First-principles data

At the r²SCAN+D3(BJ)-ATM level, a (010) slab of monoclinic Ba6NO3F2 (space group C2/m) (17.6 Å film) shows a density of states within about 0.2 eV of the Fermi level of 0.259 states/eV per atom.

At the hybrid DFT (HSE06) level, the (010) surface of CuCdGaS3 (space group Cm) (7.7 Å film) shows a mean distance to the nearest neighbour of 2.286 Å, a distance between the film's outermost nuclei of 6.316 Å and a shortest distance between two atoms of 2.194 Å.

According to DFT (r2SCAN), monoclinic Ni5S5O3 (space group Cm) has an energy of formation of -0.49 eV/atom.

According to r²SCAN+D3(BJ)-ATM, tetragonal CaLaYAg (space group P4mm) (remark: doubtful) has a mean Fermi velocity of 2.465 10⁵ m/s.

At the DFT (r2SCAN) level, the point defect v_{N}^× in orthorhombic GaBNP (space group Pmc21) (32-atom cell) shows a calculated widest gap near the Fermi level of 0.702 eV and a calculated gap between filled and empty levels of 0.000 eV.

At the AM05 level, orthorhombic Sc3RhGaAl2Ge2 (space group Amm2) shows a density of states within about 0.4 eV of the Fermi level of 0.355 states/eV per atom.

At the hybrid DFT (HSE06) level, the (100) surface of Cd3S2Te (space group Imm2) (4.3 Å film) shows a calculated band gap of 2.99 eV.

At the rev-vdW-DF2 level, the point defect v_{Ti}^× (site 3 of 3) in monoclinic HfTi3C2Si2 (space group Pm) (32-atom cell) shows a density of states within about 0.4 eV of the Fermi level of 0.445 states/eV per atom.